Simulation summary

| Compound | Symmetry | Case | Theory | Remark | Result |
|---|---|---|---|---|---|
| Nb2Pd | Fmmm | -0.5% biaxial strain in the (100) plane | HSE12s | doubtful: differences from other cells or methods may come from unequal k-meshes, smearings or other settings; without LO-TO splitting | maximum zone-center phonon frequency (no LO-TO splitting) 239 cm^-1 |
| CuAgBa2Te2F2 | P-4m2 | at 2 GPa | M06-2X | - | calculated band-gap energy 5.1 eV |
| TiWSiGe3 | Amm2 | - | DFT (PBEsol) | - | softest optical mode frequency at q = 0 (negative if unstable) 124.8 cm^-1; electron-phonon mass enhancement parameter λ 0.299; electronic mean free path ℓ at 300 K 10.08 nm |
| PdTiHf | P4/nmm | - | r²SCAN+SOC | - | cell volume per atom 18 Å^3/atom |
| PbIn2F4 | I4/mmm | - | DFT-LDA | without LO-TO splitting | maximum zone-center phonon frequency (no LO-TO splitting) 346 cm^-1 |
| AlTl2NaF6 | Fm-3m | - | HSE06+BSE | - | refractive index at 589 nm including excitonic effects 1.891 |
| Zn2CdMg2O5 | R-3m | - | DFT (r2SCAN) | - | average κ_L at 300 K 6.968 W m-1 K-1; phonon thermal conductivity κ_ph in the plane normal to c at 300 K 7.785 W m-1 K-1; κ_L,c(300 K) 5.335 W m-1 K-1; average κ_L at 300 K (isotopically pure) 7.095 W m-1 K-1 |
| RuW2Ti3 | P4/mmm | - | SevenNet-0 (machine-learned potential) | - | formation energy per atom -0.4 eV atom⁻¹ |